{"compound": "Mn2Ni3Si3", "space_group": "#11", "method": "DFT-r2SCAN", "heat of formation [eV/atom]": -0.5}
{"compound": "LuVBi2", "space_group": "I4mm", "system": "no spin", "method": "r²SCAN+rVV10", "heat of formation [eV/atom]": -0.4}